First-principles data

GGA-PBEsol gives a neutral H interstitial in beta-Si3N4 (P63/m) (28-atom cell) (remark: doubtful) a net spin magnetization integrated over the cell of 0.220 Bohr magnetons and a highest spin moment of any atom of 0.011 Bohr magnetons.
GGA-PBEsol gives the (0001) face of As2Cd2Eu (No. 164) (film thickness 14.2 Å) (remark: doubtful) an electronic DOS in a window of about ±0.2 eV centered on the Fermi energy of 0.301 states/eV per atom and a DOS spin polarization near E_F of 89.22 %.
r²SCAN gives a freestanding sheet of PbTe a conduction band minimum below the vacuum level of 3.1 eV.
PET-OMat-S (machine-learned potential) gives Cu3LaNi2 (No. 65) a Voigt–Reuss–Hill shear modulus of 47.22 GPa, a VRH Young's modulus of 124.7 GPa, a Γ-point frequency of the computational cell's topmost phonon branch of 273.4 1/cm, an energy of mixing ΔE_mix (reference states: LaNi5 and LaCu5, both in space group P6/mmm) of -30.04 meV/atom, a ν_VRH of 0.320 and a v_L (polycrystal) of 4.661 km/s.
GGA-PBE gives the (110) face of AlAs (film thickness 12.2 Å) a conduction band minimum below the vacuum level of 4.3 eV. When AlAs (F-43m) is measured, the electron affinity is 3.5 eV (approximate value).
GGA-PBE predicts that the (100) surface of CoCu2 (I4/mmm) (4.9 Å film) has a magnetic moment of 0.6 Bohr magnetons per atom.
LDA predicts that a Cd dopant on a Tl site in H3MgTl (No. 221) (1 out of 8) has a calculated energy gap between occupied and unoccupied states of 0.000 eV.
r²SCAN+rVV10 gives a P dopant on an O site in rutile GeO2 (1 out of 16) a net spin magnetization integrated over the cell of 1 Bohr magnetons and a highest spin moment of any atom of 0.434 Bohr magnetons.